When Na3Mn2BiO6 (C2/m) is calculated with r²SCAN-L, the largest atomic spin magnetic moment is 3.550 Bohr magnetons.